DFT results

crystal; case; method; remark; ΔE vs. the mean of the q+1 and q−1 charge states (state q never stable if ΔE > 0) [eV]
amorphous gallium-zinc oxide (1:5 Ga:Zn); "O vacancy holding one H (charge 0; as H on metal; the missing O was bonded to 1 Ga and 2 Zn; nearest metals Zn at 1.6 Å, Ga at 1.9 Å, Zn at 1.9 Å, Zn at 3.1 Å and Zn at 3.5 Å)"; HSE; "not checked against measurements; a learned potential made the glass; it may ionize in a larger cell"; 0.56
amorphous oxide with a metal composition of In:Ga:Zn = 1:3:6; "O vacancy holding one H (charge 0; as H on metal; the missing O was bonded to 1 In, 1 Ga and 1 Zn; nearest metals Ga at 2.1 Å, Zn at 2.2 Å, In at 2.2 Å, Zn at 3.3 Å and Zn at 3.5 Å)"; HSE; "not checked against measurements; a learned potential made the glass; it may ionize in a larger cell"; 0.59